r²SCAN+rVV10 gives Sn2GaEu2Li (P3m1) a mass density of 6.71 g/cc, a decomposition energy ΔEd (compound minus competing phases) of 32 meV atom⁻¹, an E_coh per atom of 3.39 eV per atom and a DOS at the Fermi level of 0.30 per eV per atom.